| Compound | System | Method | Remark | Result |
|---|---|---|---|---|
| MoCl5 on a-Si3N4 with 4.3 NH2 and 4.3 NH per nm² | 0.86 intact molecules per nm² | ωB97M-V//r²SCAN+rVV10 | not checked against measurements; one small patch, and a learned potential made the glass; the surface is metastable, as it has a lower form | adsorption energy (negative if bound) -1.62 eV |
| an adatom of O on free-standing monolayer MoS2 (2H) under 2% biaxial tension | - | r²SCAN+rVV10 | not checked against measurements | binding energy of the free neutral atom to the sheet (positive if bound) 3.44 eV |